We ran DFT (PBE) on a Bi dopant on a Si site (BiSi) (next to 3 Ge, 3 Mo, 2 Si and 2 W) in ordered W0.25Mo0.75GeSi in P4mm, #99 (1 in 8) and found that its substitution energy is 3.33 eV.